OH-terminated amorphous SiO$_2$ (4.1 OH nm⁻²), TiCl4 adsorbed on a full inhibitor layer of bis(dimethylamino)dimethylsilane (bound by SiMe2(NMe2)2 + H* → SiC4H12N* + C2H7N; 2.1 per nm²), 1.45 nm² supercell, gas pressure 10 Pa
functional: transition-state theory on optB88-vdW//r²SCAN+rVV10
remark: not checked against measurements; one patch of a glass that a learned potential made; the slab has a lower form; with estimated vibrations
log10 of the equilibrium fractional coverage by the intact molecule, ignoring reactions (250 °C): -7.3

clean tungsten (110) surface, WOCl4 adsorbed on a full inhibitor layer of butanethiol (bound by BuSH → C4H9* + S* + ½ H2; 2.7 per nm²), 1.48 nm² supercell, gas pressure 10 Pa
functional: transition-state theory on optB88-vdW//r²SCAN+rVV10
remark: not checked against measurements; each molecule is taken to wait as the bound ion; the adsorbed precursor is ionized, so this holds only at about one per cell; with estimated vibrations
log10 of the equilibrium fractional coverage by the intact molecule, ignoring reactions (400 °C): -1.8

amorphous Si$_3$N$_4$ with 4.3 NH$_2$ and 4.3 NH per 100 Å² of surface, 1-hexene adsorbed, 1.16 nm² supercell, gas pressure 10 Pa
functional: transition-state theory on ωB97M-V//r²SCAN+rVV10
remark: not checked against measurements; one patch of a glass that a learned potential made; the slab has a lower form
log10 of the equilibrium fractional coverage by the intact molecule, ignoring reactions (250 °C): -6.5

clean ruthenium (0001) surface, ethanol adsorbed, 1.01 nm² supercell, gas pressure 10 Pa
functional: transition-state theory on rev-vdW-DF2//r²SCAN+rVV10
remark: this method missed its lab check on desorption
log10 of the equilibrium fractional coverage by the intact molecule, ignoring reactions (250 °C): -4.8